MgZn2InGaO6 (Pm), +1.5% biaxial strain parallel to (001)
functional: DFT-PBEsol
electron effective mass m*: 0.19 m_0

Na2AgRhCl6 (Fm-3m)
functional: OFR2
electron effective mass m*: 0.44 m_0

C9H14Br6N2O4 (P2_1), keeping the C9H14Cl6N2O4 lattice
functional: DFT (LDA)
electron effective mass m*: 1.62 m_0

Mg2Hg3ZnS6 (P3m1), at 2 GPa
functional: AM05
electron effective mass m*: 0.12 m_0

K2TeBr4I2 (C2/m), -2% biaxial strain parallel to (010)
functional: DFT-HSE06
electron effective mass m*: 0.59 m_0

K3Tl2AuO2Te (P-4m2)
functional: DFT-HSE06
electron effective mass m*: 0.53 m_0

SiO2 (Cc), +1.5% biaxial strain parallel to (001)
functional: DFT-PBEsol
electron effective mass m*: 0.56 m_0
experiment: SiO2 (amorphous): electron mass = 0.5 m_e (film, tunnelling effective mass, thermally grown thin oxide, Fowler-Nordheim tunnelling)

AlGaS2Se (Cmc2_1)
functional: r2SCAN+D3(BJ)
remark: doubtful
electron effective mass m*: 0.42 m_0